First-principles data

LAK on r2SCAN geometries run on amorphous Ga-Zn mixed oxide with a molar Ga-to-Zn ratio of 1:5, Zn atom (bonded to 4 O; 3.15 Å from the defect) at an O vacancy holding one H (charge +1; as H on metal; the missing O was bonded to 5 Zn; nearest metals Zn at 2.1 Å, Zn at 2.1 Å, Zn at 2.4 Å, Zn at 2.4 Å and Zn at 2.8 Å) (remark: such values missed their lab check; a learned potential made the glass) finished: zinc-67 quadrupolar coupling C_Q = 18.5 MHz
r²SCAN run on 4H-silicon carbide in P63mc, no. 186, vacancy–titanium defect pair (Vac_Si–Ti_Si), Si h site and Si k site, spin polarization 2 μB at q=0, 3 μB at q=-1, metastable atomic arrangement at q=0 (remark: the same atoms are lower as another defect; may be a broken-symmetry spin state; the spin is unsure; the pair isn't bound at some charges; such energies were too low in their lab check) finished: Eem^vert (e⁻ capture, initial q = 0) = 1.75 eV, vertical excitation energy from the defect level to the CBM, initial charge state -1 = 2.19 eV, vertical PL energy, valence band hole captured by the defect at q = -1 = 0.42 eV, optical ionization energy (vertical) for hole detrapping from charge 0 = 0.85 eV